Calculated properties

r2SCAN meta-GGA run on RbNaCu4Cl4I2 (space group Pm) finished: electron effective mass = 0.39 m_e
TASK run on fluorite CaF2, uniaxially strained by -0.5% along [111] finished: electron effective mass = 2.22 m_e
TASK run on Sc2Sr3O5Te (space group P4/mmm) (remark: doubtful) finished: electron effective mass = 0.66 m_e
GLLB-SC run on Zn4HgMgTe6 (space group P3m1) finished: electron effective mass = 0.09 m_e
r2SCAN meta-GGA run on SnCdTlKTe4 (space group I222) finished: electron effective mass = 0.32 m_e
r²SCAN+rVV10 run on TiNBr (space group R-3m), +0.75% isotropic strain within the (0001) plane finished: electron effective mass = 1.30 m_e
HSE06+D3(BJ) run on CH3F (space group P21/c), pressure: 2 GPa (remark: doubtful: the cells may differ in a second way, such as a distortion that only some of them made, so their differences needn't come from the stated change) finished: electron effective mass = 0.99 m_e
r2SCAN meta-GGA run on YLaO3 (space group Imma), -2% isotropic strain within the (100) plane finished: electron effective mass = 1.07 m_e
vdW-DF run on MgNbRuAl (space group F-43m) finished: electron effective mass = 0.31 m_e
r²SCAN+D3(BJ) run on C3BrN (space group P21/m), pressure: 2 GPa finished: electron effective mass = 0.84 m_e
rev-vdW-DF2 run on Sn2S3Se (space group C2/m), +1% isotropic strain within the (001) plane finished: electron effective mass = 0.39 m_e
HSE06+D3 run on CO2 (space group P42/mnm), pressure: 4 GPa (remark: doubtful: two programs disagree under rev-vdW-DF2) finished: electron effective mass = 0.81 m_e
r2SCAN meta-GGA run on Mg6Te5Se (space group C2/m) (remark: doubtful) finished: electron effective mass = 0.24 m_e
DFT (PBEsol) run on Na4TeO5 (space group I4) finished: electron effective mass = 0.47 m_e
N12 run on 8H-ZnS, -2.4% isotropic strain within the (11-20) plane finished: electron effective mass = 0.20 m_e [measured: unstrained ZnS (phase not stated): electron mass = 0.28 m_e (300 K)]
DFT-LDA run on CH6BF4N3 (space group R3m) (remark: doubtful) finished: electron effective mass = 0.88 m_e